Calculated properties

With rev-vdW-DF2, we obtain for AlH2(N(CH3)3) adsorbed on Al-terminated θ-CuAl2(001) (remark: this method missed its lab check) a formation energy (against Al(s), CH4(g), NH3(g) and H2(g)) of 1.27 eV.
With PBEsol, we obtain for the band of the C-C stretch of CH3 bonded to C (mixed with the rock of CH3 bonded to C; skeletal bend at S bonded to C and two Cu; one mode per cell) at the reacting site after the step EtSH → SEt* + H* (EtSH dissociates at a bond to H) on Cu(111) with no preadsorbed species (cell covering 0.9 square nanometres) (remark: not checked against measurements; the product may have lower forms) an infrared intensity (per cell, field normal to the surface) of 0.0 km/mol.
Calculations on a neutral Zn atom on Ga's site in clean Ga-adatom GaN(0001)-(2×2) surface (cell cross-section 1.05 nm² parallel to the surface) with HSE06-D3(BJ)//r2SCAN+rVV10 (remark: r2SCAN+rVV10 missed its lab check; the polar slab has an unscreened field) yield a segregation energy from the fifth atomic layer to an adatom's place (negative if favourable) of -0.45 eV, a segregation energy from the fifth atomic layer to the top atomic layer (a site that bears an adatom) (negative if favourable) of -0.54 eV, a segregation energy from the fifth atomic layer to the top atomic layer (a threefold site) (negative if favourable) of -0.68 eV and a segregation energy from the fifth atomic layer to the third atomic layer (negative if favourable) of -0.18 eV.
Calculations on gaseous LuI3⁺ (doublet, cation of: lutetium triiodide) with ωB97X-D3(BJ) yield a shortest Lu-I distance (center to ligand) of 2.640 Å, a longest Lu-I distance (center to ligand) of 2.752 Å, a smallest I-Lu-I angle of 72 degrees and a largest I-Lu-I angle of 119 degrees.
Calculations on an O atom (bonded to 2 In and 1 Ga; 2.73 Å from the defect) at interstitial H (charge -1; as H on metal; nearest metals Zn at 1.7 Å, In at 1.8 Å, Zn at 2.6 Å, Zn at 3.1 Å and Ga at 3.2 Å) in a-InGaZnO (In:Ga:Zn = 5:1:3) with LAK on r2SCAN geometries (remark: such values missed their lab check; a learned potential made the glass; usually not the lowest form at this charge) yield a quadrupole coupling C_Q of ¹⁷O of 4.19 MHz.
Calculations on Al9Co2Sr (P6/mmm, hexagonal) (at the r2SCAN equilibrium geometry) with PBEsol yield a mean Fermi velocity of 7.29 ×10⁵ m/s.
With ωB97M-V without VV10//ωB97X-D3(BJ), we obtain for gaseous IrOF2 (name: difluorooxoiridium) (remark: not checked against measurements) a mean static electronic polarizability of 5.78 Å³.
With r2SCAN+rVV10//rev-vdW-DF2, we obtain for the SiN(C(CH3)(NCH3))(CH3) adsorbate on the Ir(111) slab (remark: the same calculation in rev-vdW-DF2 missed its lab check) a formation energy (against CH4(g), NH3(g), SiH4(g) and H2(g)) of 1.56 eV.
Calculations on AlN (P63mc, hexagonal) (wurtzite phase, tensile loading in the [2-1-10] direction under 4 GPa constant confining pressure, remaining stresses relaxed, stress and strain measured from the hydrostatically compressed state) with r2SCAN yield a true tensile stress (at 1% tensile strain) of 3.47 GPa, a true tensile stress (at 2.5% tensile strain) of 8.35 GPa, a true tensile stress (at 5% tensile strain) of 15.7 GPa, a true tensile stress (at 7.5% tensile strain) of 22.0 GPa, a true tensile stress (at 10% tensile strain) of 27.5 GPa and a true tensile stress (at 12.5% tensile strain) of 31.9 GPa.
Calculations on TiO2 in the rutile structure with Al on 2 of the Ti sites and 1 O site left vacant in 16 formula units ((101) film with 50% of its lattice mismatch to RuO2 taken up as strain, most stable arrangement identified, space group P1, axes as in ideal rutile) with PBEsol on r2SCAN+rVV10 geometries (remark: this method missed its lab check; the rutile cell can't hold a distortion that may lower it; for one orientation of the dopants) yield an optical permittivity along a of 6.30, an optical permittivity along b of 6.21 and an optical permittivity along c of 7.67.
With HSE06, we obtain for a nitrogen vacancy defect (VN) in zincblende BN (ground-state structure at each charge state q) (remark: not checked against measurements) a transition level above valence band (0/-1) of 4.68 eV, a pressure coefficient of the transition level's height above the valence band (0/-1) of 1 meV/GPa and a pressure coefficient of the transition level's depth below the conduction band (0/-1) of 2 meV/GPa.
With PBEsol on rescaled r2SCAN geometries, we obtain for a substrate-free layer, 1.07 nm thick, parallel to the (0001) plane of Ru (P63/mmc, hexagonal) (5-atomic-layer slab, ordered F adsorption on the top side at a coverage of 7.9 × 10¹⁴ atoms/cm²) (remark: not checked against measurements) an adsorption energy per F atom (against ½ F2, negative if bound, without zero-point energy) of -3.03 eV.
Calculations on a Ga atom (neighbours O at 1.79, 1.85, 1.87 and 1.89 Å; nearest metal Zn at 3.12 Å; 4.51 Å from the defect) at an O vacancy (charge +1; the missing O was bonded to 1 In, 1 Ga and 2 Zn; nearest metals Ga at 1.9 Å, In at 2.2 Å, Zn at 2.4 Å, Zn at 2.6 Å and Ga at 3.4 Å) in amorphous InGaZnO4 (cooled at 270 K/ps) with r2SCAN (remark: not checked against measurements; a learned potential made the glass; this method's Ga and In couplings were 30 to 70% too small in two measured radicals; the isotropic part lacks core polarization; this form is never the stable one in HSE06) yield an isotropic ⁶⁹Ga hyperfine coupling of 61.2 MHz, a principal ⁶⁹Ga hyperfine value (smallest in size) of 58.5 MHz, a principal ⁶⁹Ga hyperfine value (middle in size) of 58.6 MHz and a principal ⁶⁹Ga hyperfine value (largest in size) of 66.3 MHz.
With ωB97M-V/C-PCM//B3LYP-D4, we obtain for the aqueous cleavage of the Si-H bond of SiH-H on an edge of a ten-atom cage cut from silicon and capped with H, as on a (100) face (a cluster model of silicon) by water (3 additional explicit water molecules, pure water, direct pathway without an adduct) (remark: this method missed its lab check) a Gibbs energy of the reactant complex relative to the separated reactants (25 °C) of 29.8 kJ/mol, a Gibbs energy of the transition state relative to the separated reactants (Si-O forms, Si-H breaks and 4 H transfers, 25 °C) of 144.4 kJ/mol and a Gibbs energy of the product complex relative to the separated reactants (25 °C) of -29.6 kJ/mol.
With r2SCAN, we obtain for TiN (Fm-3m, cubic) ([100] compression with full transverse and shear relaxation) a Young's modulus (at small strain) of 585 GPa.
With HISS, we obtain for In on Al's site near the interface of amorphous Al2O3 on amorphous InGaZnO4 (0.8 Å into the amorphous Al2O3 from interface 1, at a site bonded to 4 O, Fermi level at the VBM of amorphous InGaZnO4, against tetragonal In and fcc Al) (remark: one site in one model; not converged with the cell's size; a hybrid's energy for a metal is a doubtful reference; not checked against measurements) a formation energy (charge 0) of 4.97 eV.
With r2SCAN, we obtain for the nitrogen-hydrogen pair (N_O–H_i) in zircon-type HfSiO4 (charge state 0) (remark: such values missed their lab check) an initial-state Si 2p binding-energy shift from the perfect crystal (one atom 3.0 Å from the defect's centre) of 0.05 eV, an initial-state O 1s binding-energy shift from the perfect crystal (one atom 3.1 Å from the defect's centre) of -0.03 eV, an initial-state O 1s binding-energy shift from the perfect crystal (one atom 3.2 Å from the defect's centre) of -0.02 eV and an initial-state O 1s binding-energy shift from the perfect crystal (one atom 3.4 Å from the defect's centre) of 0.02 eV.
With r2SCAN + T-matrix and Boltzmann transport, we obtain for substitutional molybdenum on the carbon site (MoC) in 4H-SiC (P63mc, hexagonal) (4H polytype, hexagonal C site, charge state +2, Mo relaxed off-center, resembling a vacancy-interstitial pair, free-carrier scattering neglected, defect concentration 1×10²⁰ cm⁻³, directionally averaged) (remark: this method missed its lab check on dopants that give free carriers; the defect's scattering is probably a little low) a lattice thermal conductivity at 300 K (with only the defect's force-constant change) of 158 W/(m K).
With ωB97M-V//r2SCAN+rVV10, we obtain for the ligand transfer F* + BCl3 → Cl* + BFCl2, which hands Cl to a top Hf atom (originally bonded to 5 F and 3 O; already with 2 Cl in place of as many F; already 2.8 Å from its original site) on fluorinated monoclinic HfO2(-111), with 18.3 F per nm² (1.31 nm² cell) (remark: not checked against measurements; the starting surface has a lower form; the surface is metastable, as it has a lower form) an adsorption energy before reaction (negative if bound) of -0.97 eV and a reaction energy (from the separated reactants to the separated products, in the surface's lowest form found) of -0.46 eV.
With HSE06 ΔSCF on r2SCAN+rVV10 geometries, we obtain for a C atom (in C5H13O2Si; bonded to 2 H and 2 C) of the adsorbed product of the step Si-H* + Si(nPr)(OMe)3 → Si-Si(nPr)(OMe)2* + MeOH on Si(100)-(2×1):H with H–Si–Si–H dimers (θ = 0.85 nm⁻²) (remark: not checked against measurements; the product may have lower forms) a core-level C 1s binding-energy shift (relative to C bonded to 2 H and 2 C in gaseous Si(nPr)(OMe)3) of -1.05 eV.
With r2SCAN, we obtain for an O atom (bonded to 2 In and 1 Ga; 3.89 Å from the defect) at an O vacancy holding two H (charge +2; as one H on metal and a hydroxyl; the missing O was bonded to 2 In and 2 Ga; nearest metals Ga at 2.0 Å, In at 2.2 Å, Ga at 2.2 Å, In at 2.7 Å and Ga at 3.4 Å) in amorphous In-Ga oxide (In:Ga = 3:1) (remark: such values missed their lab check; a learned potential made the glass) a quadrupole coupling C_Q of ¹⁷O of 4.70 MHz and a field-gradient asymmetry η of 0.67.
Calculations on the gas-phase dissociation Me2C=CH2 → CH3CCH2 + CH3 (parent molecule: isobutene) with PBE0-D3(BJ)//ωB97X-D3(BJ) (remark: not checked against measurements) yield a bond dissociation energy at 0 K of 4.10 eV.
With r2SCAN+rVV10, we obtain for initially clean Ag(111) after adsorption of 13.9 Cl atoms per nm² (simulation cell with a 0.86 nm² cross-section parallel to the surface) (remark: a rebuilt layer, which a real surface needn't reach) a mean Bader charge (added Cl bonded to 3 Ag) of -0.55 e and a mean Cl-Ag bond length (added Cl bonded to 3 Ag) of 2.588 Å.
With r2SCAN-D4//ωB97X-D3(BJ), we obtain for gaseous GaMe2(AsH3) (name: (arsine)dimethylgallium) (remark: not checked against measurements) a vertical ionization energy of 6.29 eV, an adiabatic ionization energy of 5.38 eV, a vertical electron affinity of 0.37 eV, an adiabatic electron affinity of 0.90 eV and an anion vertical detachment energy of 1.19 eV.